crystal  space group  theory  remark  theoretical energy gap [eV]  experimental value
alpha-Zr(SO4)2  -  hybrid DFT (HSE06)  -  5.52  -
BaOsSi  P4/nmm, #129  DFT (PBEsol)  -  0.00  -
TlBa5I4  I4/m  DFT (r2SCAN)  -  0.00  -
Ca4YO(BO3)3  Cm  DD-RSH-CAM with spin-orbit coupling  -  8.28  -
Pr3SbO3  C2/m, #12  hybrid DFT (HSE06)  4f levels left out  1.16  -
AgCuAl2Te4  I-4, #82  hybrid DFT (HSE06)  -  2.07  -
corundum-type Ga2O3  -  r2SCAN+U  -  3.55  band gap 5.1 eV (α, corundum)
Mg2Ta2O7  C2/m  G0W0 with spin-orbit coupling  -  6.57  -
ZrTa2C2  R-3m, #166  DFT (r2SCAN)  -  0.00  -
CdSc2O4  Fd-3m, #227  an optimally tuned hybrid with spin-orbit coupling  -  5.21  -
(CH3NH3)2CdI4  Cmce, #64  HSE06+D3  -  2.87  -
LaHS  P6_3/mmc, #194  G0W0 with spin-orbit coupling  -  3.74  -